Calculations on a Mg interstitial defect in CdCu2SiSe4 (Pmn2_1) with the study of a defect (r2SCAN, against HSE06's band edges) yield a defect's formation energy in mid-gap, under the growth that favours it of 2.63 eV and an interstitial's formation energy in mid-gap, from its element of 0.27 eV.